DFT results

Ba<sub>4</sub>Sr<sub>2</sub>Ca<sub>3</sub> [C2/m, No. 12], (010) face, 9.3 Å thick film by HISS -> work function 2.46 eV
Ag<sub>4</sub>Cu<sub>3</sub> [C2/m, No. 12], (001) face, 7.5 Å thick film by HSE06 -> work function 3.93 eV
MgHf<sub>4</sub>In<sub>5</sub> [P4/mmm, No. 123], (101) face, 12.2 Å thick film by r²SCAN+D3(BJ) -> work function 3.71 eV
Ir4Co5 [I4/mmm], (100) surface, 7.7 Å film by r²SCAN+rVV10 -> work function 4.71 eV